Computed values

Task: estimate the transition-state theory on HSE06-D3(BJ)//r2SCAN+rVV10 result for the reaction Mo(CO)3(cht·H)* + H2 → MoH(CO)3* + cht·H2 on methylated amorphous SiO2 (a model of SiOCH), with 2.8 Si-CH3 and 1.4 OH per nm², carrying the product of O-H* + Mo(cht)(CO)3 → O-Mo(CO)3(cht·H)* (1.45 nm² cell, gas at 10 Pa) (remark: not checked against measurements; a higher saddle may lie on the way; one patch of a glass that a learned potential made; the precursor's own reaction is doubtful; the slab may have a lower form; with estimated vibrations).
Answer: Arrhenius Ea of the reaction from the adsorbed state at 250 °C 0.95 eV, log10 of the forward rate constant from the adsorbed state (s⁻¹) at 250 °C 0.9, lg(k_rev/s⁻¹), T = 250 °C 1.1 and log10 of the reactive uptake coefficient at 250 °C -12.0

Task: estimate the transition-state theory on optB88-vdW//r2SCAN+rVV10 result for bis(ethylcyclopentadienyl)ruthenium adsorbed on a full inhibitor layer of phenylphosphonic acid (bound by PhPO3H2 → PC6H6O3* + ½ H2; 4.5 per nm²), less one molecule per cell, on bare TiN(100) surface (A = 1.78 nm² per cell) (remark: not checked against measurements; with estimated vibrations).
Answer: activation energy of non-dissociative desorption at 250 °C (Arrhenius) 0.83 eV, log10[k_des,mol (s⁻¹)] at 150 °C 8.3, log10[k_des,mol (s⁻¹)] at 250 °C 10.2 and log10[k_des,mol (s⁻¹)] at 350 °C 11.5

Q: What does r2SCAN+rVV10 give for the reaction C5H9O2* + H2O → tBuCOOH + OH* at a full inhibitor layer of pivalic acid (bound by tBuCOOH + OH* → C5H9O2* + H2O; 3.3 per nm²) on amorphous HfO2 with 6.7 OH/nm² (A = 1.19 nm² per cell) (remark: this method missed its lab check on layers' densities and losses; a higher saddle may lie on the way; one patch of a glass that a learned potential made)?
A: The apparent barrier (transition state vs. separated reactants) is 0.16 eV.

Q: What does r2SCAN+rVV10 give for bis(cyclopentadienyl)nickel adsorbed on a full inhibitor layer of aniline (bound by aniline → C6H6N* + ½ H2; 5.4 per nm²), less one molecule per cell, on clean copper (111) surface (A = 1.48 nm² per cell)?
A: The smallest separation between an H atom of the molecule and an C atom of an inhibitor is 2.61 angstrom, the z(Ni, precursor) − z(top heavy atom, undisturbed layer) is 3.0 angstrom and the total Bader charge of the adsorbed molecule is 0.05 e.